First-principles data

| formula | space group | system | functional | result |
|---|---|---|---|---|
| As2 F2 O6 Zr1 | No. 164 | uniaxially strained by -2.4% along [0001] | G0W0+BSE | binding energy of the first direct exciton 1.288 eV; lowest bright exciton energy 6.546 eV; n(589 nm) with excitonic effects 1.709 |
| Si2H2Cl4 | P21/c | at 4 GPa | HSE06+BSE | binding energy of the first direct exciton 1.321 eV; lowest bright exciton energy 4.423 eV; n(589 nm) with excitonic effects 1.966 |
| C₆H₇FO₃ | No. 1 | - | HSE06+BSE | binding energy of the first direct exciton 2.480 eV; lowest bright exciton energy 5.890 eV; n(589 nm) with excitonic effects 1.647 |
| wurtzite-derived Mg₂PN₃ | - | +1.5% [001] uniaxial strain, lateral dimensions fixed | HSE06+BSE | binding energy of the first direct exciton 0.575 eV; lowest bright exciton energy 5.246 eV; reflectivity R(λ = 589 nm) 12.78 %; 589 nm refractive index 2.113 |